| crystal | symmetry | method | result |
|---|---|---|---|
| RuTa3S8 | Imm2 | r2SCAN+rVV10 | states at the Fermi level per eV per atom of its element (Ru 4d) 0.63; states at the Fermi level per eV per atom of its element (Ta 5d) 0.57; states at the Fermi level per eV per atom of its element (S 3p) 0.11 |
| La2MnRh4As3 | P-4m2 | r2SCAN meta-GGA | states at the Fermi level per eV per atom of its element (La 5d) 0.56; states at the Fermi level per eV per atom of its element (La 4f) 0.073; states at the Fermi level per eV per atom of its element (Mn 3d) 0.36; states at the Fermi level per eV per atom of its element (Rh 4d) 0.59; states at the Fermi level per eV per atom of its element (As 4s) 0.017; states at the Fermi level per eV per atom of its element (As 4p) 0.30 |
| Nd2Ir3Ge5 | Ibam | r2SCAN meta-GGA | states at the Fermi level per eV per atom of its element (Nd 5d) 0.43; states at the Fermi level per eV per atom of its element (Ir 5d) 0.36; states at the Fermi level per eV per atom of its element (Ge 4s) 0.030; states at the Fermi level per eV per atom of its element (Ge 4p) 0.23 |
| Ca4Zn3 | R-3m | r2SCAN meta-GGA | states at the Fermi level per eV per atom of its element (Ca 3d) 0.49; states at the Fermi level per eV per atom of its element (Zn 3d) 0.004 |
| Y6SbP4 | Cmcm | r2SCAN meta-GGA | states at the Fermi level per eV per atom of its element (Y 4d) 0.56; states at the Fermi level per eV per atom of its element (Sb 5s) 0.004; states at the Fermi level per eV per atom of its element (Sb 5p) 0.050; states at the Fermi level per eV per atom of its element (P 3p) 0.052 |
| BaAuGa2Ge | I4mm | r2SCAN meta-GGA | states at the Fermi level per eV per atom of its element (Ba 5d) 0.36; states at the Fermi level per eV per atom of its element (Au 5d) 0.085; states at the Fermi level per eV per atom of its element (Ga 4s) 0.076; states at the Fermi level per eV per atom of its element (Ga 4p) 0.32; states at the Fermi level per eV per atom of its element (Ge 4s) 0.017; states at the Fermi level per eV per atom of its element (Ge 4p) 0.29 |
| Sc3NiIn | P63/mmc | r2SCAN meta-GGA | states at the Fermi level per eV per atom of its element (Sc 3d) 0.58; states at the Fermi level per eV per atom of its element (Ni 3d) 0.17; states at the Fermi level per eV per atom of its element (In 5s) 0.016; states at the Fermi level per eV per atom of its element (In 5p) 0.24 |
| Sc4Ag3Zn | P4/mmm | r2SCAN meta-GGA | states at the Fermi level per eV per atom of its element (Sc 3d) 0.90; states at the Fermi level per eV per atom of its element (Ag 4d) 0.057; states at the Fermi level per eV per atom of its element (Zn 3d) 0.017 |
| Ca2YAgAu2In3 | Amm2 | r2SCAN meta-GGA | states at the Fermi level per eV per atom of its element (Ca 3d) 0.57; states at the Fermi level per eV per atom of its element (Y 4d) 1.10; states at the Fermi level per eV per atom of its element (Ag 4d) 0.057; states at the Fermi level per eV per atom of its element (Au 5d) 0.066; states at the Fermi level per eV per atom of its element (In 5s) 0.050; states at the Fermi level per eV per atom of its element (In 5p) 0.64 |
| Ba2Pd6InBi | C2/m | r2SCAN meta-GGA | states at the Fermi level per eV per atom of its element (Ba 5d) 0.25; states at the Fermi level per eV per atom of its element (Pd 4d) 0.33; states at the Fermi level per eV per atom of its element (In 5s) 0.021; states at the Fermi level per eV per atom of its element (In 5p) 0.52; states at the Fermi level per eV per atom of its element (Bi 6s) 0.054; states at the Fermi level per eV per atom of its element (Bi 6p) 0.99 |
| BaCuZn | C2/m | r2SCAN meta-GGA | states at the Fermi level per eV per atom of its element (Ba 5d) 0.96; states at the Fermi level per eV per atom of its element (Cu 3d) 0.084; states at the Fermi level per eV per atom of its element (Zn 3d) 0.006 |
| Ba2In7Ga | P-4m2 | r2SCAN meta-GGA | states at the Fermi level per eV per atom of its element (Ba 5d) 0.21; states at the Fermi level per eV per atom of its element (In 5s) 0.042; states at the Fermi level per eV per atom of its element (In 5p) 0.23; states at the Fermi level per eV per atom of its element (Ga 4s) 0.085; states at the Fermi level per eV per atom of its element (Ga 4p) 0.27 |